Simulation summary

| crystal | symmetry | theory | result |
|---|---|---|---|
| K4UNb3O12 | Im-3m | r2SCAN+U | m*_DOS (electrons) 2.7 m_e; Nc at 300 K 1.1e+20 cm⁻³; CB1–CB2 separation within the CBM spin channel 0.00 eV; mh* (DOS) 20 m_e; VB effective density of states at 300 K 2.2e+21 cm⁻³; energy separation to the next valence band of the same spin 0.87 eV |
| CsKCdBr4 | P2_1/m | r2SCAN+rVV10 | mean atomic volume 37.2 Å3/atom |